Computed values

| formula | space group | case | experiment | theory | remark | result |
|---|---|---|---|---|---|---|
| orthorhombic Co3Ni3P4 | Pmm2 | - | - | PBEsol | doubtful: the average over energy may be far from the value at the Fermi level itself, and can even change the other way | DOS within ~0.4 eV of EF 0.420 states/eV per atom |
| epsilon-FeSi-type NiSi | - | (001) face, 6.7 Å thick layer | - | PBEsol | - | E_surf 1.12 J m-2 |
| α-quartz SiO2 | P3221 | (0001) face, 9.1 Å thick layer | SiO2 (amorphous): electron affinity 0.9 eV (298 K) | PW91 | - | electron affinity (EA) 4.68 eV |
| rhombohedral CrSiTe3 | R-3 | ultrathin sheet, 3-layer-thick film | - | rVV10 | - | mean nearest-neighbour distance 2.558 Å; thickness t measured between outermost atomic centres 17.33 Å; mean interlayer d-spacing 6.925 Å |
| monoclinic ordered Ta0.5Nb0.5P | Pc | - | - | PET-OMat-S (machine-learned potential) | - | G_VRH 112.5 GPa; aggregate Young's modulus Y (VRH) 283.5 GPa; ν_VRH 0.261; longitudinal sound velocity vl (polycrystalline) 6.321 km/s; S-wave velocity of the polycrystalline material 3.597 km/s; elastic Debye temperature θD 472.0 K |
| orthorhombic RuRh3 | Imm2 | - | - | LAK | doubtful: it includes the strain energy of another functional's geometry | heat of formation 0.06 eV per atom |
| hexagonal ordered MgS0.25Se0.75 | P-6m2 | (11-20) face, 6.7 Å thick layer | - | r²SCAN | - | mean nearest-neighbour distance 2.515 Å; geometric slab thickness excluding atomic radii 4.752 Å; shortest nearest-neighbor distance 2.432 Å |
| trigonal ordered CdSe0.5Te0.5 | P3m1 | (11-20) face, 4.5 Å thick layer | - | PBE0@PBE | - | valence band maximum below the vacuum level 6.63 eV |
| orthorhombic HfWO5 | Pmc21 | substitutional P on the O site (site 1 of 5), doped with 10% phosphorus | - | WC | - | total magnetic moment per cell 1 Bohr magnetons; highest spin moment of any atom 0.402 Bohr magnetons |
| CuPt-ordered InAs0.5Sb0.5 | R3m | (11-20) face, 4.5 Å thick layer | - | r²SCAN | - | valence band maximum below the vacuum level 5.19 eV |
| orthorhombic TaIrO4 | Pmn21 | substitutional Ti on the Ta site, on 1 of 4 sublattice sites | - | PBEsol | - | a-axis length 3.098 Å; b-axis length 9.263 Å; unit-cell parameter c 4.613 Å; average distance from the dopant site to its 6 nearest neighbors 2.010 Å; atomic volume change ΔΩ/Ω0 -1.402 % |
| rhombohedral InAlPAs | R3m | (11-20) face, 8.2 Å thick layer | - | PBEsol | - | calculated E_gap 1.23 eV |
| InGa2N3 | Cm | Al substituting for In (site 1 of 2), 1 in 4 | - | PBE+D3(BJ) | doubtful: it includes the strain energy of another functional's geometry | substitution energy -3.02 eV |
| tetragonal GeSc2Te4 | I-4m2 | - | - | r²SCAN | - | a-axis length 5.907 Å; unit-cell parameter c 11.70 Å; calculated density 5.472 g/cm3; mean nearest-neighbour distance 2.906 Å; average nearest-neighbor distance around Sc (CN = 6) 2.935 Å |
| tetragonal CaMn2Ge2 | I4/mmm | (100) face, 5.9 Å thick layer | - | PBEsol | - | calculated E_gap 0.00 eV |
| tetragonal Li2Sn5 | P4/mbm | (100) face, 15.3 Å thick layer | - | r²SCAN | doubtful: it includes the strain energy of another functional's geometry | E_surf 0.50 J m-2 |